Computed values

r2SCAN run on B2 RhAl (Pm-3m), Pt substituting for Rh, 1 in 16 finished: unit-cell parameter a = 2.983 Å, ⟨dNN⟩ (dopant site, 8-fold coordination) = 2.615 Å, relative change in volume per atom = 0.535 %
HSE06 run on BaCrO4 (I41/a) finished: unit-cell parameter a = 5.344 Å, unit-cell parameter c = 13.22 Å, calculated density = 4.458 g/cm3, average nearest-neighbor distance ⟨dNN⟩ = 1.825 Å, mean Ba–neighbor distance (8 nearest neighbors) = 2.798 Å; vs experimental value: BaCrO4 (Pnma): density 4.498 g/cm³ (293 K)
r2SCAN run on trigonal Ga3AlNP3 (P3m1), Zn_Ga (next to 1 N), 1 in 12 finished: unit-cell parameter a = 3.683 Å, unit-cell parameter c = 12.23 Å, d_avg (doped site to nearest atom) = 1.988 Å, relative change in volume per atom = -0.491 %
r2SCAN run on Zr2PtGe (P21/m) finished: unit-cell parameter a = 5.475 Å, b = 3.903 Å, unit-cell parameter c = 7.738 Å, calculated density = 9.624 g/cm3, average nearest-neighbor distance ⟨dNN⟩ = 2.697 Å, lattice parameter β (conventional cell) = 110.0 deg
r2SCAN run on rhombohedral La8PtAs3Te4 (R-3m), S_Te (site 1 of 2), 1 in 8 finished: unit-cell parameter a = 8.865 Å, unit-cell parameter c = 22.07 Å, ⟨dNN⟩ (dopant site, 6-fold coordination) = 3.133 Å, relative change in volume per atom = -1.758 %
HSE06 run on monoclinic strontium gallium arsenide Sr3Ga2As4 (C2/c) finished: unit-cell parameter a = 13.57 Å, b = 10.52 Å, unit-cell parameter c = 6.828 Å, calculated density = 4.783 g/cm3, average nearest-neighbor distance ⟨dNN⟩ = 2.685 Å, lattice parameter β (conventional cell) = 90.21 deg; vs experimental value: density 4.847 g/cm³ (single crystal, 200 K, calculated from X-ray cell)
PBEsol run on triclinic niobium gallium fluoride NbGaF6 (P-1) finished: unit-cell parameter a = 5.759 Å, b = 5.759 Å, calculated density = 2.974 g/cm3, average nearest-neighbor distance ⟨dNN⟩ = 1.989 Å, mean Nb–neighbor distance (6 nearest neighbors) = 1.907 Å
r2SCAN run on trigonal Ga3Al3N5As (P3m1) finished: unit-cell parameter a = 3.254 Å, unit-cell parameter c = 16.33 Å